Calculated properties

HSEsol run on ordered Hf₀.₂₅Ti₀.₇₅O₂ [Pm], biaxially strained by -2% in the (001) plane finished: calculated minimum direct band gap = 4.893 eV
DFT (PBEsol) run on B₄N₃P [Pmm2] finished: formation enthalpy = -0.75 eV/atom
PET-MAD-S 1.6 (machine-learned potential) run on Mo₃Hf₃C₂N₄ [P3m1] finished: elastic stiffness c44 = 182.0 GPa, ν_VRH = 0.246, v_L (polycrystal) = 6.556 km s⁻¹, aggregate shear-wave velocity V_S = 3.803 km s⁻¹, Debye temperature (elastic) = 561.0 K
HSE06 hybrid DFT run on ordered CdS₀.₂₅Se₀.₅Te₀.₂₅ [Pmm2], ε_[010] = -1%, uniaxial finished: calculated minimum direct band gap = 1.113 eV
r2SCAN+D3(BJ)-ATM run on ordered HgS₀.₅Se₀.₅ [P4̄m2] (remark: doubtful) finished: elastic stiffness c44 = 15.12 GPa, ν_VRH = 0.406, v_L (polycrystal) = 3.031 km s⁻¹, aggregate shear-wave velocity V_S = 1.204 km s⁻¹, Debye temperature (elastic) = 134.7 K
HSE06 hybrid DFT run on CdSe, sheet finished: calculated band gap = 1.21 eV
DFT (PBE) run on HfZr3O8 [I-42m], -1.2% biaxial strain in the (001) plane finished: unit-cell parameter a = 5.048 Å, c = 10.60 Å, mass per unit volume = 7.132 g/cm^3, mean NN distance = 2.057 Å, shortest Hf nearest-neighbour distance = 2.047 Å, longest Hf–neighbour distance in the first coordination sphere = 2.047 Å
PET-OMat-S (machine-learned potential) run on cubic strontium titanium oxide [Pm3̄m], +3% (001) biaxial strain, out-of-plane dimension fixed finished: strain-induced change in total energy = 25.52 meV atom⁻¹, average in-plane stress (tensile positive) = 10.23 GPa